Calculations on Be4IrGa (#216) with PET-OMAD-S (machine-learned potential) yield a formation enthalpy of -0.41 eV atom⁻¹.
Calculations on YSc3In2N6 (#10) with HSE yield a formation enthalpy of -1.22 eV atom⁻¹.
With PET-OMat-S (machine-learned potential), we obtain for TaRhCo (P63/mmc) a formation enthalpy of -0.39 eV atom⁻¹.
Calculations on CaMgSi3 (#31) with r²SCAN yield a formation enthalpy of -0.11 eV atom⁻¹.
With r²SCAN, we obtain for CaAg2Se4 (I41/a) a formation enthalpy of -0.60 eV atom⁻¹.
Calculations on MnIrO3 (#148) with vdW-DF2 (remark: not the ground state; doubtful: it includes the strain energy of another functional's geometry) yield a formation enthalpy of -1.40 eV atom⁻¹.
With PET-OMat-S (machine-learned potential), we obtain for BePd2 (I4/mmm) a formation enthalpy of -0.52 eV atom⁻¹.
With GGA-PBEsol, we obtain for Ni2RhAl (P4/mmm) a formation enthalpy of -0.45 eV atom⁻¹.
With WC, we obtain for LuPd2Ge2 (#139) (remark: doubtful: it includes the strain energy of another functional's geometry) a formation enthalpy of -0.73 eV atom⁻¹.
Calculations on GeC2N4 (#224) with r²SCAN (remark: doubtful: two programs disagree under PBEsol) yield a formation enthalpy of 0.24 eV atom⁻¹.
Calculations on BaRu2Sb2 (I4/mmm) with PET-OMat-S (machine-learned potential) yield a formation enthalpy of -0.40 eV atom⁻¹.
With r²SCAN, we obtain for LaAg2Au2In (#44) a formation enthalpy of -0.44 eV atom⁻¹.
With PBEsol+D3, we obtain for ZnSnSeO6 (#149) a formation enthalpy of -0.99 eV atom⁻¹.
Calculations on La3CuN3 (#123) with PET-OMat-S (machine-learned potential) yield a formation enthalpy of -1.16 eV atom⁻¹.
Calculations on ordered Ge0.5Si0.5O2 (#14) with rev-vdW-DF2 (remark: doubtful: it includes the strain energy of another functional's geometry) yield a formation enthalpy of -2.32 eV atom⁻¹.
With GGA-PBEsol, we obtain for InGa3AsSb3 (P3m1) a formation enthalpy of -0.10 eV atom⁻¹.